Q: What does DD-PBE0 on HSE06 geometries give for a gallium-vacancy complex (V_Ge–Ga_Ge) in α-Ge (at the measured lattice, charge 0, spin 1/2, about Cs symmetry, nucleus: Ge with 4 Ge at 2.45 to 2.47 Å, 4.15 Å from the atom with the most spin) (remark: sensitive to the k-mesh)?
A: The spin density integrated over the atom's Voronoi cell is 0.032 electrons.